First-principles data

Ag2Al (space group #15) by HSE => density of states within about 0.2 eV of the Fermi level 0.262 states/eV per atom
AlSb (aluminium antimonide) (space group #136), ε_[110] = -1.5%, uniaxial by GGA-PBEsol => energy relative to the unstrained cell 1.006 meV/atom, uniaxial stress, positive in tension -0.666 GPa